First-principles data

We ran PBE on tetragonal Pb6SnSe7 (space group I4/mmm) and found that its elastic constant C33 is 116.2 GPa, its elastic constant C44 is 17.35 GPa, its Poisson's ratio (Hill average) is 0.255, its longitudinal speed of sound in a polycrystal is 3.308 km/s, its transverse speed of sound in a polycrystal is 1.897 km/s and its elastic Debye temperature is 202.5 K.

When normal spinel MgGa2O4 (+3% isotropic strain within the (001) plane) is calculated with LDA, the density is 5.212 g/cm³, the mean distance to the nearest neighbour is 1.961 Å, the shortest distance from Mg to its first shell of neighbours is 1.975 Å, the longest distance from Mg to its first shell of neighbours is 1.975 Å and the strain normal to the (001) plane is -3.747 %. Experimentally, unstrained MgGa2O4 (spinel, Fd-3m) has a density of 5.298 g/cm³ (X-ray density).

When rocksalt ZrN is calculated with PBEsol (remark: without LO-TO splitting), the highest zone-center phonon frequency is 501 cm⁻¹.

When monoclinic TiNb5W2C4 (space group Pm) is calculated with PBEsol, the shortest distance from Nb to its first shell of neighbours is 2.153 Å and the longest distance from Nb to its first shell of neighbours is 2.207 Å.

When CdHgMg2Se4 (space group Pmm2) (+1.5% shear strain between [010] and [100]) is calculated with HSE06@PBE, the calculated smallest direct gap is 1.738 eV.

When PbAsO3 (space group Fm-3m) is calculated with MACE-MPA-0 (machine-learned potential), the formation energy is -1.16 eV per atom.

When orthorhombic MgCd2ZnSe4 (space group Amm2) is calculated with PBE+D3(BJ), the volume is 27.0 Å³ per atom.

We ran PBE on monoclinic In4Ga3AlN8 (space group Pm) (+1% isotropic strain within the (001) plane) and found that its calculated band gap is 0.52 eV.